| Crystal | Space group | System | Method | Remark | Q_Bader(Ta), q = -1 [e] |
|---|---|---|---|---|---|
| cubic ordered Ga₀.₇₅Al₀.₂₅P | P4̄3m, no. 215 | Ta incorporated on the Al sublattice (TaAl), chemically ordered alloy | r2SCAN meta-GGA | this charge state isn't settled | 1.33 |